{"compound": "Si–N scission in SiCN by F⁻(aq) with NH4⁺(aq) (cluster model: Si(CH3)(OH)2-NHSiH3)", "system": "extra explicit H2O: 3, etchant: 1 mol/L, preassociated, mechanism: associative", "method": "ωB97M-V/SMD//B3LYP-D4", "remark": "this method missed its lab check", "ΔE_elec of the reactant complex vs. separated reactants [kJ mol⁻¹]": -55.1, "TS1 electronic energy relative to the free reactants (Si-F bond forms) [kJ mol⁻¹]": -20.6, "electronic energy of adduct IM1 with respect to the separated reactants [kJ mol⁻¹]": -34.2, "relative electronic energy of TS2 (H transfer, separated reactants as zero) [kJ mol⁻¹]": -5.2, "electronic energy ΔE of intermediate 2 (adduct) referenced to the free reactants [kJ mol⁻¹]": -41.9, "electronic energy change from the separated reactants to transition state 3 (Si-N bond dissociation) [kJ mol⁻¹]": -34.0}
{"compound": "the aqueous oxidation of the Si-Si bond of Si(OH)3-SiH2SiH3 (a cluster model of silicon) by HO2⁻", "system": "3 further explicit waters, etchant at 1 mol/L, multistep oxidation", "method": "ωB97M-V/SMD//B3LYP-D4", "remark": "this method missed its lab check", "ΔE_elec of the reactant complex vs. separated reactants [kJ mol⁻¹]": -83.1, "TS1 electronic energy relative to the free reactants (Si-O bond forms) [kJ mol⁻¹]": -56.7, "electronic energy of INT (adduct) relative to infinitely separated reactants [kJ mol⁻¹]": -77.1, "ΔE(TS2) relative to separated reactants, Si-O formation with Si-Si and O-O cleavage and H transfer [kJ mol⁻¹]": -44.2, "electronic energy of the product complex relative to the isolated reactants [kJ mol⁻¹]": -619.7}
{"compound": "reaction of the F⁻ anion with Si(GeH3)(OH)F–GeH3 (model compound for SiGe) that cleaves the Si–Ge linkage in water", "system": "extra explicit waters: 3, etchant: 1 M, mechanism: associative", "method": "ωB97M-V/SMD//B3LYP-D4", "remark": "this method missed its lab check", "ΔE_elec of the reactant complex vs. separated reactants [kJ mol⁻¹]": -51.1, "TS1 electronic energy relative to the free reactants (Si-F bond forms) [kJ mol⁻¹]": -50.8, "electronic energy of adduct IM1 with respect to the separated reactants [kJ mol⁻¹]": -73.3, "electronic energy change from the isolated reactants to transition state 2 (Si-Ge bond dissociation) [kJ mol⁻¹]": -44.8, "relative electronic energy of the second intermediate (bond cleaved, new group at the center, separated reactants set to zero) [kJ mol⁻¹]": -54.9, "electronic energy change from the separated reactants to transition state 3 (hydrogen transfer) [kJ mol⁻¹]": -34.1}
{"compound": "Sc–O bond cleavage in ScCl2(H2O)-OSc(OH)2(H2O) (a cluster model of Sc2O3) by HF together with H3O⁺ in aqueous solution", "system": "explicit solvation by 3 extra waters, 1 molar etchant in preassociated form, bond from metal to entering group formed first", "method": "ωB97M-V/SMD//B3LYP-D4", "remark": "this method missed its lab check; includes the metal's uptake of water; the metal may hold too few waters; forms with a further bridge, which can be much lower, were left out", "ΔE_elec of the reactant complex vs. separated reactants [kJ mol⁻¹]": -257.0, "TS1 electronic energy relative to the free reactants (Sc-F bond forms) [kJ mol⁻¹]": -235.9, "Eel(intermediate) − Eel(separated reactants) with the bond intact and a new non-H2O ligand on the metal [kJ mol⁻¹]": -297.8, "electronic energy change from the isolated reactants to transition state 2 (Sc-O bond dissociation) [kJ mol⁻¹]": -243.6, "electronic energy of the product complex relative to the isolated reactants [kJ mol⁻¹]": -268.6}